Simulation summary

cubic Nb3S in Pm-3n
functional: AM05
formation enthalpy: -0.27 eV per atom

Na4SiGeO6 in Cm, 2 + 2 superlattice
functional: GGA-PBEsol
formation enthalpy: -2.10 eV per atom

2H-CuAlO2 in P63/mmc
functional: RPA@r²SCAN
formation enthalpy: -2.38 eV per atom

TiTaRe2Mo2 in Imm2, 1 + 1 superlattice
functional: GGA-PBEsol
formation enthalpy: -0.05 eV per atom

Ni2PdPtSi2 in P4mm, 1 + 1 superlattice
functional: HSE06
formation enthalpy: -0.78 eV per atom

tetragonal LaIrAs in I41md
functional: PET-MAD-S 1.6 (machine-learned potential)
formation enthalpy: -1.15 eV per atom

orthorhombic MoPtSi in Pnma
functional: HSE06
formation enthalpy: -0.57 eV per atom

rhombohedral Cs2Pb2AsP in R3m, periodic 1/1 multilayer
functional: GGA-PBEsol
formation enthalpy: -0.30 eV per atom

Pb2CdSnS4 in P2/m
functional: MACE-MPA-0 (machine-learned potential)
formation enthalpy: -0.48 eV per atom

monoclinic Hf2TaWSi2 in P21/m, periodic 4/4 multilayer
functional: r²SCAN
formation enthalpy: -0.72 eV per atom

cubic CrCu3 in Pm-3m
functional: vdW-DF-cx
remark: not the ground state; doubtful: it includes the strain energy of another functional's geometry
formation enthalpy: 0.29 eV per atom

tetragonal TiCo2Cu in P4/mmm
functional: MACE-MPA-0 (machine-learned potential)
formation enthalpy: -0.21 eV per atom